DFT results

Q: What does PBEsol+DMFT give for a thin film exposing the (110) face of ScAu (about 14 Å thick, with Mn for the outermost Sc)?
A: The largest lasting moment of a d shell in the paramagnet is 3.893 μB and the largest instantaneous moment of a d shell is 3.949 μB.